Simulation summary

Hf₂IrCo₂, thin (100)-oriented layer, thickness ≈ 10 Å, indices referred to the ordered cell, Ru substituted for the outermost Co
functional: r²SCAN
D(E) averaged from about 0.2 eV below to about 0.2 eV above E_F: 0.877 states/eV per atom

Ti₂CrAg in P4/mmm, No. 123
functional: PBEsol
D(E) averaged from about 0.2 eV below to about 0.2 eV above E_F: 0.919 states/eV per atom
Fermi velocity averaged over the Fermi surface: 3.089 10⁵ m/s

(001)-oriented VAu₃ surface in P4/nmm, No. 129, thickness t = 13.3 Å
functional: HSE06
D(E) averaged from about 0.2 eV below to about 0.2 eV above E_F: 0.491 states/eV per atom

(101)-oriented NbPd surface in P4/mmm, No. 123, thickness t = 11.5 Å
functional: SCAN+rVV10
D(E) averaged from about 0.2 eV below to about 0.2 eV above E_F: 0.962 states/eV per atom

Lu2Ni2In in P4/mbm, (100) surface, 3.6 Å film
functional: optB88-vdW
D(E) averaged from about 0.2 eV below to about 0.2 eV above E_F: 0.661 states/eV per atom

(101̄0)-oriented Sr₆RhGa₂ surface in P6̄2m, No. 189, thickness t = 7.6 Å
functional: HSE06
D(E) averaged from about 0.2 eV below to about 0.2 eV above E_F: 0.747 states/eV per atom

SrAuBi₂ in P4/nmm, No. 129
functional: r²SCAN
D(E) averaged from about 0.2 eV below to about 0.2 eV above E_F: 0.518 states/eV per atom

TiMo₃ in Immm, No. 71
functional: r²SCAN
D(E) averaged from about 0.2 eV below to about 0.2 eV above E_F: 0.620 states/eV per atom
Fermi velocity averaged over the Fermi surface: 5.154 10⁵ m/s

BaSrGe₃ in Cmcm, No. 63
functional: PBEsol
D(E) averaged from about 0.2 eV below to about 0.2 eV above E_F: 0.529 states/eV per atom

YScAuAg, (110) film, about 10 Å thick, with Mg for the outermost Ag
functional: LDA
D(E) averaged from about 0.2 eV below to about 0.2 eV above E_F: 0.991 states/eV per atom

(0001)-oriented TaRh₃ surface in R3̄m, No. 166, thickness t = 4.4 Å
functional: r²SCAN
D(E) averaged from about 0.2 eV below to about 0.2 eV above E_F: 1.019 states/eV per atom

(0001)-oriented Au₃Cu₃Ga surface in P6₃/m, No. 176, thickness t = 9.0 Å
functional: PBEsol
D(E) averaged from about 0.2 eV below to about 0.2 eV above E_F: 0.300 states/eV per atom

(110)-oriented Ce₂Si₇ surface in Cmmm, No. 65, thickness t = 11.4 Å
functional: PBEsol
remark: doubtful: the average over energy may be far from the value at the Fermi level itself, and can even change the other way
D(E) averaged from about 0.2 eV below to about 0.2 eV above E_F: 0.920 states/eV per atom

(100)-oriented TiMo₈ surface in C2/m, No. 12, thickness t = 18.0 Å
functional: LDA
D(E) averaged from about 0.2 eV below to about 0.2 eV above E_F: 0.664 states/eV per atom

(110)-oriented YScIrNi surface in F4̄3m, No. 216, thickness t = 9.2 Å
functional: PBEsol
D(E) averaged from about 0.2 eV below to about 0.2 eV above E_F: 0.605 states/eV per atom

Hf₃Zr₃GaSb₂ in P6̄2m, No. 189
functional: HSE06
D(E) averaged from about 0.2 eV below to about 0.2 eV above E_F: 0.275 states/eV per atom

(110)-oriented TaSe₄ surface in P4/mcc, No. 124, thickness t = 12.5 Å
functional: PBEsol
D(E) averaged from about 0.2 eV below to about 0.2 eV above E_F: 0.243 states/eV per atom

Ta10W in C2/m, (100) surface, 17.5 Å film
functional: HSE06
D(E) averaged from about 0.2 eV below to about 0.2 eV above E_F: 0.842 states/eV per atom

MgZr₂Pt in P4mm, No. 99
functional: r²SCAN
D(E) averaged from about 0.2 eV below to about 0.2 eV above E_F: 0.478 states/eV per atom
Fermi velocity averaged over the Fermi surface: 5.147 10⁵ m/s

(112̄0)-oriented LaIrGe surface in P6₃/mmc, No. 194, thickness t = 8.5 Å
functional: PBEsol
D(E) averaged from about 0.2 eV below to about 0.2 eV above E_F: 0.672 states/eV per atom

(100)-oriented TaRhNiZn surface in I4̄m2, No. 119, thickness t = 3.9 Å
functional: HISS
D(E) averaged from about 0.2 eV below to about 0.2 eV above E_F: 0.367 states/eV per atom

Mn2Co in I41/amd, (001) surface, 5.2 Å film
functional: PBEsol
remark: not the ground state; doubtful: the cells may be in different spin or electronic states, so their differences needn't come from the stated change
D(E) averaged from about 0.2 eV below to about 0.2 eV above E_F: 1.237 states/eV per atom
spin polarization ratio near the Fermi energy: -14.63 %
largest single-site spin moment (m_max): 2.876 μ_B

YScIrZn, thin (110)-oriented layer, ca. 10 Å thick, outermost scandium exchanged for zirconium
functional: optB88-vdW
D(E) averaged from about 0.2 eV below to about 0.2 eV above E_F: 0.713 states/eV per atom

(100)-oriented CoMnS₃ surface in P2₁/m, No. 11, thickness t = 11.3 Å
functional: PBEsol+SOC
D(E) averaged from about 0.2 eV below to about 0.2 eV above E_F: 0.557 states/eV per atom
largest single-site spin moment (m_max): 2.705 μ_B
maximum absolute site-resolved orbital moment m_orb: 0.027 μ_B

Fe4Pt5Ni in P4/mmm
functional: HISS
D(E) averaged from about 0.2 eV below to about 0.2 eV above E_F: 0.325 states/eV per atom
spin polarization ratio near the Fermi energy: -38.54 %

rock salt YS in Fm3̄m, No. 225
functional: LDA
D(E) averaged from about 0.2 eV below to about 0.2 eV above E_F: 0.425 states/eV per atom
Fermi velocity averaged over the Fermi surface: 9.235 10⁵ m/s

(001)-oriented Ti₂NbPd₈ surface in C2/m, No. 12, thickness t = 6.0 Å
functional: HSE06
D(E) averaged from about 0.2 eV below to about 0.2 eV above E_F: 0.474 states/eV per atom

Ga3Al2N2As3 in R3m
functional: PBEsol
D(E) averaged from about 0.2 eV below to about 0.2 eV above E_F: 0.086 states/eV per atom

Ni in Fm-3m, (111) surface, 10.0 Å film
functional: PBEsol
D(E) averaged from about 0.2 eV below to about 0.2 eV above E_F: 1.761 states/eV per atom
spin polarization ratio near the Fermi energy: -80.90 %
largest single-site spin moment (m_max): 0.662 μ_B

(110)-oriented ordered InP₀.₅Sb₀.₅ surface in Amm2, No. 38, thickness t = 6.4 Å
functional: r²SCAN
D(E) averaged from about 0.2 eV below to about 0.2 eV above E_F: 0.364 states/eV per atom

TaWAu in P4/nmm, No. 129
functional: OFR2
D(E) averaged from about 0.2 eV below to about 0.2 eV above E_F: 0.716 states/eV per atom

(110)-oriented Ti₅MoZn₄ surface in P4/mmm, No. 123, thickness t = 8.9 Å
functional: PBEsol
D(E) averaged from about 0.2 eV below to about 0.2 eV above E_F: 1.166 states/eV per atom